First-principles data

Al2O3/GaN(0001), N atom (bonded to 3 Ga at 1.83 to 1.84 Å; 2.1 Å from the defect's centre; 4.2 Å into the GaN from the interface at the Ga face (0001) of GaN) at a Ga vacancy (charge -3; 3.4 Å into the GaN from the interface at the Ga face (0001) of GaN) in a stack; r2SCAN ΔSCF on HSE06 geometries (remark: atoms' shifts narrowly missed their lab check; one small model of the interface; the glass has partly ordered; includes a wider rearrangement of the stack); N 1s binding energy shift with respect to the same atom without the defect -2.43 eV
amorphous Ga2O3, one Kr atom; transition-state theory on r2SCAN+rVV10 (remark: not checked against measurements; a learned potential made the glass; uncertain by an order of magnitude or more; a real film may be far more permeable; in some cells a lower path may be missing, or the barrier is only a lower bound for its path); log10 of the permeability coefficient in mol/(m·s·Pa) at infinite dilution and 25 °C, median over 5 simulation cells -94.2; log10 of the permeability coefficient in mol/(m·s·Pa) at infinite dilution and 200 °C, median over 5 simulation cells -64.8; log10 of the permeability coefficient in mol/(m·s·Pa) at infinite dilution and 400 °C, median over 5 simulation cells -49.8
cubic AlRh (Pm-3m), K diffusion via vacancies, on the Al sublattice, in a pair with one Al vacancy; optB86b-vdW on r2SCAN geometries (remark: not checked against measurements; an upper bound; activation energies built on it missed their lab check); migration barrier in all three dimensions 1.79 eV; highest transition-state energy among the impurity hops, referenced to the ground-state impurity–vacancy complex 0.59 eV
baddeleyite (ZrO2), Ba_Zr center, spin state with total moment 2 μB for defect charge +2 and 1 μB for defect charge +1; DD-r2SCAN (remark: the same atoms are lower as another defect; from an extrapolated curve; such barriers missed their lab check, and real ones can be far lower); classical electron trapping barrier from configuration-coordinate potential energy curves, defect charge +2 before capture 2.01 eV
decomposition of adsorbed SiH3Cl to adsorbed SiH2Cl and adsorbed H on silicon-terminated NbSi2(10-12) with 13.7 preadsorbed silicon atoms per square nanometer, A = 1.53 nm²; RPBE//rev-vdW-DF2 (remark: the layer has a lower arrangement that the search missed; the reactant is unbound in this method, so this means little); activation barrier relative to the adsorbed reactant 0.62 eV
amorphous In-Ga oxide (In:Ga = 1:2), O atom (bonded to 3 Ga; 2.69 Å from the defect) at interstitial H (charge +1; as a hydroxyl; nearest metals Ga at 2.4 Å, Ga at 2.4 Å, Ga at 3.0 Å, Ga at 3.1 Å and In at 3.4 Å); DFT-r2SCAN (remark: not checked against measurements; a learned potential made the glass; without the cell's charged background, about 0.2 eV higher per unit of positive charge; with the core hole its sign may differ); initial-state O 1s binding energy relative to the average for oxygen in the defect-free film -0.08 eV; initial-state O 1s core-level binding energy shift relative to the same atom in the defect-free structure 0.05 eV
zinc blende ZnS (F-43m), Ag_i center, in the most stable geometry along its diffusion pathway; DFT-HSE06 (remark: a rival form or path lies close; not checked against measurements); one third of the trace of the isotropic elastic dipole tensor, Tr(P)/3, in the +1 charge state with the Fermi energy at the valence-band edge (positive if the defect expands the lattice) 9.0 eV
4H-SiC (P63mc), Mg on Si's site next to interstitial F, 4H polytype, charge 0, spin 1/2, on the quasi-cubic site of Si, about Cs symmetry, nucleus: Mg with 1 F at 1.79 Å, 4 C at 2.02 to 2.29 Å and 3 Si at 2.56 to 2.64 Å, part of the defect, 2.19 Å from the atom with the most spin; r2SCAN on HSE06 geometries; ²⁵Mg nuclear quadrupole coupling constant -17.2 MHz; spin density integrated over the atom's Voronoi cell 0.043 electrons
TiN(001)/m-ZrO2(010)/TiN(001) stack with 5.5 extra O atoms per nm², added Y atom (bonded to 7 O at 2.14 to 2.48 Å; 2.9 Å into the monoclinic ZrO2(010) from the electrode's outer plane) at Y on Zr's site (2.9 Å into the monoclinic ZrO2(010) from the electrode's outer plane) in a stack; PBEsol ΔSCF on r2SCAN geometries (remark: atoms' shifts narrowly missed their lab check; one small model of the interface; the oxide's binding energies are probably too high); Y 3d core-level shift relative to the free YF3 molecule (solid BE from EF, molecular BE from E_vac) -8.81 eV
clean alpha-Al2O3 (1-102), ordered monolayer of the phosphonic acid C8H19O3P (R-PO(OH)2 → RPO3H* + H*, R = octyl, H* on a surface anion), coverage 4.11 molecules nm⁻², 1 per surface cell; rev-vdW-DF2 (remark: this kind of calculation missed its lab check; such changes were mostly too negative); ΔΦ (vacuum level shift, no band bending) -1.17 eV
gas-phase protolysis Ti(CH3)2Cp2 + HCOOH → Ti(HCOO)(CH3)2Cp + CpH; ωB97X-D3(BJ); reaction entropy change ΔS at 298 K and a pressure of 1 bar 23.6 J/(mol K); reaction zero-point energy change ΔE_ZPE -9.7 kJ/mol
interstitial H near the interface of SiO2 on the polar faces of Al0.25Ga0.75N, interface 1, a-SiO2 on the metal face of Al0.25Ga0.75N(0001), 1.5 Å into the SiO2, charge +1: bonded to 1 O, charge -1: bonded to 1 Ga; DFT-HSE06 (remark: one site in one model; a metastable level; the H stays a proton, with its electrons on the stack's own atoms; this method missed its lab check; includes rebonding); offset ΔQ of the potential energy minima in the configuration coordinate diagram, 0/-1 4.0 amu^½ Å